Simulation summary

Na2MgGeO4 in P2/c, No. 13 by r²SCAN+U -> volume per atom 10 Å^3/atom
barium ruthenium oxide (BaRuO4) in I4_1/a, No. 88 by r²SCAN -> volume per atom 17 Å^3/atom
K2NiF4-type SrLaCoO4 in I4mm, No. 107 by r²SCAN+U -> volume per atom 13 Å^3/atom
Fe15Pt intermetallic in Pm-3m, No. 221 by r²SCAN -> volume per atom 12 Å^3/atom